DFT results

- ordered K$_{0.5}$Na$_{0.5}$Cl (Imma): r2SCAN+rVV10 E$_{form}$ -2.18 eV/atom
- Hg$_3$W$_7$As$_2$S$_{12}$ (P$\bar{6}$): HSE06 E$_{form}$ -0.66 eV/atom
- OsPdAs$_4$ (Pc): r2SCAN+rVV10 E$_{form}$ -0.30 eV/atom
- ZnInAlS$_3$ (R3m): r2SCAN E$_{form}$ -0.87 eV/atom
- Nb$_2$FeC (P6$_3$/mmc): r2SCAN E$_{form}$ -0.19 eV/atom
- Ca$_2$MgN$_2$ (Cmc2$_1$): r2SCAN E$_{form}$ -0.91 eV/atom
- Al(N3)Cl2 (C2/m): r2SCAN+rVV10 E$_{form}$ -0.73 eV/atom
- Li$_2$Tl$_2$SiO$_4$ (C2): r2SCAN E$_{form}$ -1.95 eV/atom
- VCuBe$_4$ (P3m1): LDA E$_{form}$ -0.12 eV/atom
- CsSn$_2$Br$_5$ (I4/mcm): r2SCAN+rVV10 E$_{form}$ -1.18 eV/atom
- Na2Ca(CO3)2 (P1): r2SCAN E$_{form}$ -2.12 eV/atom
- Bi2Nb3S6 (P-62m): PBEsol E$_{form}$ -1.00 eV/atom